Simulation summary

crystal; theory; refractive index at long wavelengths; electronic permittivity; refractive index at 589 nm; birefringence at long wavelengths; birefringence at 589 nm; Abbe number
betaII-lithium manganese orthosilicate; r²SCAN+U shifted to the HSE06 gap; 1.68; 2.81; 1.69; 0.016; 0.018; 54